a Si vacancy near the interface of pseudomorphic Si on Si0.75Ge0.25(001), 7.4 Å into the Si from interface 1, at a site bonded to 4 Si
functional: HSE06
remark: one site in one model; this method missed its lab check
one third of the trace of the 29Si hyperfine tensor A, atom with the most spin, charge state -1: -363.4 MHz

bixbyite indium oxide, (Mo_In + Ga_In) complex, charge +2, spin 1/2, on the In site with 6 O at a mean 2.19 Å and the In site with 6 O at a mean 2.19 Å, about C1 symmetry, nucleus: In with 6 O at 2.14 to 2.34 Å, 3.39 Å from the atom with the most spin
functional: HSE06
indium-115 quadrupole coupling constant eQV_zz/h: 188 MHz
quadrupole asymmetry parameter: 0.63
atomic spin population (Voronoi partitioning): 0.003 electrons
atomic s spin population ρ_s (PAW sphere): 0.002 electrons
atomic p spin population ρ_p (PAW sphere): 0.001 electrons

Ge₄Se₃S (space group P1̄, no. 2), Ca_Ge center, ordered alloy, 2i site coordinated by 1 S and 2 Se, mean distance 2.53 Å
functional: HSE06
stable dopant charge state q (the only one): 0.00 e

Pt₂Si (diplatinum silicide) (space group I4/mmm, no. 139), unsupported (112) film with a thickness of 1.22 nm, made, number of atomic layers N = 6
functional: PBEsol + non-self-consistent spin-orbit coupling on rescaled r2SCAN geometries
N(E_F): 0.308 states/(eV atom)

dissociation of adsorbed NH₃ into adsorbed NH₂ and H on the Ru(0001) surface precovered with 1.9 MeCp ligands per nm², in-plane cell area 1.59 nm²
functional: rev-vdW-DF2
remark: not checked against measurements
surface reaction energy ΔE, each adsorbate in its own cell: -0.39 eV

hexagonal boron nitride, (Hᵢ + Si_B) complex, at the measured lattice, charge +1, spin 1/2, about Cs symmetry, nucleus: B with 3 N at 1.44 to 1.45 Å, 3.19 Å from the atom with the most spin, mean of 2 alike
functional: HSE06
remark: this charge is never the stable one; in a test radical the isotropic part was over 25% off the all-electron value
a_iso(¹¹B): -1.91 MHz
axial part b of the boron-11 hyperfine tensor (where A∥ = a + 2b): 1.04 MHz

amorphous In-Ga oxide (In:Ga = 3:1), O atom (bonded to 3 In; 3.26 Å from the defect) at interstitial H (charge -1; as a hydroxyl; nearest metals Ga at 2.4 Å, In at 2.6 Å, In at 2.7 Å, In at 2.8 Å and In at 2.9 Å)
functional: r²SCAN
remark: such values missed their lab check; a learned potential made the glass; metals trap two of the electrons, and in HSE06 such forms are almost never as stable as charge +1; includes a lasting rearrangement of the glass; the sign means little, as η is near 1
C_Q (e²qQ/h) of ¹⁷O: 4.85 MHz
η (EFG): 0.95

amorphous gallium zinc oxide with an atomic Ga:Zn ratio of 2:1, Ga atom (bonded to 4 O; 3.05 Å from the defect) at interstitial H (charge +1; as a hydroxyl; nearest metals Ga at 2.3 Å, Zn at 2.6 Å, Zn at 2.6 Å, Ga at 3.1 Å and Zn at 3.1 Å)
functional: r²SCAN
remark: not checked against measurements; a learned potential made the glass; without the cell's charged background, about 0.2 eV higher per unit of positive charge; with the core hole its sign may differ
ΔE_B(Ga 1s, initial state) with respect to the pristine-film Ga average: -0.27 eV
change in the atom's initial-state Ga 1s binding energy on introducing the defect: -0.03 eV

6-coordinate surface site on α-AlF₃(011̄2), reaction Al(HCOO)2* + F* → Al vacancy + AlF(HCOO)2(g) at a top Al atom (originally bonded to 6 F), surface area of 1.92 nm² per cell
functional: r2SCAN+rVV10
remark: not checked against measurements; a state may be metastable
energy to desorb the etch product: 6.86 eV

clean (1̄11)-oriented monoclinic HfO₂ surface, C atom (in C2H6N; bonded to 3 H and N; one of 2 alike) of the adsorbed product of the step SiH(NMe2)3 → SiH(NMe2)2* + NMe2*, surface concentration Γ = 0.76 nm⁻²
functional: PBEsol ΔSCF on r2SCAN+rVV10 geometries
remark: not checked against measurements; the product may have lower forms
ΔE_B(C 1s) relative to gas-phase 3DMAS (C bound to 3 H and N): -1.07 eV

bare Ti(0001) slab, O atom (in C4MoO4; bonded to C) of reacted Mo(CO)6 (split into C4MoO4 (on Ti), C (on Ti), O (on Ti) and CO (on Ti)), surface concentration Γ = 0.84 nm⁻²
functional: RPBE ΔSCF on r2SCAN+rVV10 geometries
remark: its lab check passed, but had no case like this; other products may be lower; a charge-transfer final state, so the main line may lie higher
O 1s binding energy (referenced to the Fermi level, calibrated to one measured line): 531.95 eV

Si₀.₅Ge₀.₅(100)(2×1) with one F per dimer atom, etch step (*GeF)(*Si)2SiF + F(g) → (*GeF)(*Si)SiF2 + *Si• (F• breaking the Si-Si back bond), before the step the site Si has bonds of 1.59 (to F), 2.35 and 2.36 (to Si) and 2.47 Å (to Ge), 1.22 nm² slab cell
functional: r2SCAN+rVV10
remark: its electronic state is in doubt; one random arrangement of the alloy
zero-point vibrational energy correction to the reaction energy, separated reactants to product: 0.06 eV

iridium replacing one titanium atom 1.3 Å below the silicon-terminated (021) face of C49-TiSi₂, axis setting a < c < b
functional: r2SCAN+rVV10 on rescaled rev-vdW-DF2 geometries
remark: the same calculation in rev-vdW-DF2 missed its lab check on pure metals; the real surface would probably be partly covered by its own adatoms
formation energy of substitutional Ir on the Ti site (referenced to the elemental solids): 1.37 eV
E_seg (vs. equivalent site 4.5 Å deep, negative when this site is preferred): -0.96 eV

gas-phase dissociative electron attachment e⁻ + CoH(iPr-amd) → Co(iPr-amd) + H⁻, iPr-amd: N,N'-diisopropylacetamidinato
functional: PBE0-D3(BJ)//ωB97X-D3(BJ)
remark: not checked against measurements
thermochemical threshold at 0 K: 2.48 eV

beta-Si3N4 (space group P63/m), C on Si's site next to Hf on Si's site, net spin 1 μB at charge +1 and 0 μB at charge 0, in a metastable form at charge 0
functional: HISS
remark: such values missed their lab check
full width at half maximum of the emission band at 0 K for electron capture at charge +1: 0.60 eV

Si(100) 2×1 with both atoms of every dimer bearing one Cl, etch step (*Ge)2(*GeCl)SiCl + Cl(g) → (*Ge)(*GeCl)SiCl2 + *Ge• (Cl• breaking the Si-Ge back bond, from the Si side; Ge in place of three of the site's Si neighbours), surface area of 1.18 nm² per cell
functional: RPBE//r2SCAN+rVV10
remark: r2SCAN+rVV10 missed its lab check on barriers; a structure isn't fully relaxed; its electronic state is in doubt; semilocal DFT tends to lower or remove radicals' barriers; the saddle covers only part of the step; the saddle may be that of another motion
activation energy from an intermediate: 0.25 eV

amorphous In-Ga oxide (In:Ga = 1:5), In atom (bonded to 6 O; 3.51 Å from the defect) at an O vacancy holding two H (charge 0; as two H on metals; the missing O was bonded to 3 Ga; nearest metals Ga at 2.0 Å, Ga at 2.1 Å, Ga at 2.5 Å, Ga at 3.4 Å and In at 3.5 Å)
functional: LAK on r2SCAN geometries
remark: such values missed their lab check, which had only other elements; a learned potential made the glass
indium-115 quadrupolar coupling C_Q: 72 MHz

atomic P on the Pd(111) surface, 1.7 P atoms/nm², most stable site
functional: rev-vdW-DF2
lowest of three vibrational eigenfrequencies with only the P atom free to move: 247 1/cm
P local vibrational mode (LVM) frequency, middle of three, host frozen: 250 1/cm
P local vibrational mode (LVM) frequency, highest of three, host frozen: 348 1/cm

a-In–Ga–Zn–O with cation ratio In:Ga:Zn = 1:4:1, Ga atom (bonded to 5 O; to 4 O without the defect; 3.27 Å from the defect) at interstitial H (charge -1; as a hydroxyl; nearest metals Ga at 2.4 Å, Ga at 2.7 Å, In at 2.8 Å, In at 3.0 Å and Ga at 3.1 Å)
functional: LAK on r2SCAN geometries
remark: such values missed their lab check; a learned potential made the glass; metals trap two of the electrons, and in HSE06 such forms are almost never as stable as charge +1; the sign means little, as η is near 1
NQCC C_Q for Ga-71: -16.4 MHz

α-cristobalite SiO2(101) with 4.9 single silanols per nm², band of the rock of CH2 bonded to C and N (mixed with the rock of CH2 bonded to two C; the highest in wavenumber of 4 such; one mode per cell) at the reacting site after the step O-H* + SiMe3(NC4H8) → O-SiMe2(NC4H8)* + CH4, 1.6 nm² cell
functional: PBEsol
remark: not checked against measurements; the product may have lower forms; rough, from few k-points
integrated IR absorption intensity per cell, summed over both in-plane polarisations: 1.8 km/mol

HfSSe over ZrS₂ (Se, Hf and S planes from the bottom up) at the AbC AcB/AbC BaC midpoint stacking, site letters run upward, cations lowercase and anions uppercase, layers constrained to equal in-plane lattice constants
functional: LDA
remark: not checked against measurements
energy measured from that of the AbC AcB stacking sequence: 15.45 meV per unit cell
vertical separation between the closest atomic planes of neighboring layers: 2.997 Å
electrostatic potential step Δφ across the slab (vacuum above minus below): 95.2 mV

wurtzite AlN with Be on 25% of the cation sites and Ti on 25% of the cation sites, stress-free, one quasi-random Al24Be12Ti12N48 cell, uniform polarization reversal through the layered hexagonal structure
functional: PBEsol
remark: the same calculation in r2SCAN+rVV10 missed its lab check; real films switch at far lower fields
theoretical intrinsic coercivity from the steepest slope of the polarization-reversal path, forward: 8.8 MV/cm
backward intrinsic coercive field (maximum-slope estimate from the switching path): 7.3 MV/cm

GeO₂ glass, one NH3 molecule
functional: transition-state theory on PBE0-D3(BJ) on r2SCAN+rVV10 geometries
remark: not checked against measurements; a learned potential made the glass; uncertain by an order of magnitude or more; a real film may be far more permeable; in some cells a lower path may be missing, or one of the path's saddles is unconfirmed, so the barrier may be too low
decadic logarithm of the gas permeability coefficient in mol/(m s Pa), low-concentration limit, 200 °C, median of 5 model cells: -19.5
decadic logarithm of the gas permeability coefficient in mol/(m s Pa), low-concentration limit, 400 °C, median of 5 model cells: -18.2

a-In–Ga–Zn–O with cation ratio In:Ga:Zn = 5:1:3, O atom (bonded to 3 In and 1 Zn; 3.02 Å from the defect) at interstitial H (charge -1; as a hydroxyl; nearest metals Zn at 2.6 Å, In at 2.6 Å, Ga at 2.6 Å, Zn at 2.6 Å and Ga at 2.7 Å)
functional: r²SCAN
remark: such values missed their lab check; a learned potential made the glass; it may ionize in a larger cell; metals trap two of the electrons, and in HSE06 such forms are almost never as stable as charge +1; includes a lasting rearrangement of the glass
C_Q (e²qQ/h) of ¹⁷O: 2.09 MHz
η (EFG): 0.52